We ran GGA-PBEsol on rhombohedral SnV$_{8}$ (R$\bar{3}$) and found that its mass density is 7.04 g/cm3, its energy above the lowest-energy combination of other phases is 17 meV per atom and its density of states at the Fermi level is 1.38 per eV per atom.

When NiAs-type titanium monosulfide is calculated with G₀W₀@r²SCAN, the band narrowing at E$_{F}$ from r2SCAN to G0W0 is 3 %, the r2SCAN+G0W0 occupied QP bandwidth is 8.58 eV and the Z(E$_{F}$) from r2SCAN-based G0W0 is 0.649.

When triclinic La$_{2}$Ca$_{3}$SrSb$_{2}$O$_{12}$ (P1) is calculated with r²SCANh, the calculated smallest direct gap is 5.88 eV, the mass density is 5.55 g/cm3 and the energy above the lowest-energy combination of other phases is -16 meV per atom.

When spinel MgY$_{2}$Te$_{4}$ is calculated with r²SCAN, the average volume per atom is 35.2 A^3/atom.

When hexagonal ZnSc$_{6}$Te$_{2}$ (P$\bar{6}$2m) is calculated with r²SCAN, with independent particles, the extinction coefficient k of the film at 248 nm is 1.98 and the film refractive index at 248 nm is 2.31.

When tetragonal Ga$_{2}$CuTe$_{4}$ (I$\bar{4}$2m) is calculated with the bands' velocities (r²SCAN, with PBEsol's spin-orbit correction), the Drude plasma frequency from r2SCAN, SOC-corrected where applicable is 2.65 eV.

When orthorhombic Nb$_{2}$Cd$_{3}$O$_{8}$ (Cmce) is calculated with HSE06, the calculated band gap is 4.73 eV.

When CuMg2GaS4 (I-42m) is calculated with B3LYP (remark: without LO-TO splitting), the maximum zone-center phonon frequency (no LO-TO splitting) is 354 cm⁻¹.

When tetragonal calcium peroxide (I4/mmm) is calculated with HSE06, the average volume per atom is 12.2 A^3/atom.

We ran r²SCAN+rVV10 on the (110) surface of chalcopyrite CdGeAs2 (I-42d) and found that its valence band maximum below the vacuum level is 5.25 eV.

When a (001)-oriented surface of orthorhombic Au$_{2}$SrSiSe$_{4}$ (C222$_{1}$) is calculated with r²SCAN+rVV10, the surface energy per unit area is 0.46 J/m^2.

We ran r²SCAN on orthorhombic VTiCuS$_{4}$ (Pmma) and found that its modulus of rigidity (G) is 40 GPa and its E-modulus is 107 GPa.

We ran r²SCAN+U, with independent particles on rhombohedral bismuth ferrite (R3c) (gap: own, wavelength: 365, period: 100, width: 30, height: 150) and found that its film refractive index at 365 nm is 3.09 and its extinction coefficient k of the film at 365 nm is 0.72.

We ran G0W0 with spin-orbit coupling on orthorhombic TiLa$_{2}$O$_{5}$ (Pnma) and found that its calculated band gap is 5.69 eV.

We ran r²SCAN on a (132)-oriented surface of orthorhombic Al$_{5}$As$_{3}$S$_{3}$ (Pmm2) and found that its surface energy per unit area is 0.77 J/m^2.

We ran r²SCAN+rVV10 on trigonal Bi$_{2}$CaO$_{6}$ (P$\bar{3}$1m) and found that its mass density is 7.05 g/cm3, its energy above the lowest-energy combination of other phases is 35 meV per atom and its atomisation energy per atom is 4.25 eV per atom.

When trigonal AlGaAg$_{2}$O$_{4}$ (P$\bar{3}$m1) is calculated with PBEsol, with the gap widened to HSE06's, the ε$_{∞}$ (scissor-corrected to the HSE06 gap) is 5.2 and the static relative permittivity ε$_{r}$ with the bandgap opened to match HSE06 is 10.1.

We ran MPB, on r²SCAN with the gap of HSE06 on monoclinic WLu$_{2}$O$_{6}$ (P2/c) and found that its smallest centre-to-centre separation of a waveguide pair at λ = 633 nm is 918 nm.

When hexagonal VTi$_{2}$ZnN$_{2}$ (P6$_{3}$/mmc) is calculated with GGA-PBEsol, the resistivity ρ at 300 K is 79.8 uOhm cm.

We ran G₀W₀@r²SCAN on rhombohedral Sc$_{4}$Sr$_{3}$O$_{9}$ (R3) and found that its calculated minimum direct G0W0 band gap without excitonic effects is 5.61 eV.

We ran r²SCAN+rVV10, from the optical spectrum on rhombohedral Sn$_{2}$HgAs$_{2}$ (R$\bar{3}$m) and found that its free-carrier plasma energy is 5.51 eV.

We ran r²SCAN on trigonal OsNiBaO$_{6}$ (P312) (remark: the magnetic order is undecided) and found that its net spin moment is 0.22 μB per atom.

We ran HSE06 with spin-orbit coupling, on the junction's k-mesh on rhombohedral CuRb$_{3}$Te$_{2}$ (R$\bar{3}$c) and found that its calculated energy gap E$_{g}$ of the crystal forming the junction (spin-orbit interaction included) is 2.62 eV.

We ran r²SCAN on a (310)-oriented surface of monoclinic W$_{4}$Ti (C2/m) and found that its surface energy per unit area is 3.45 J/m^2.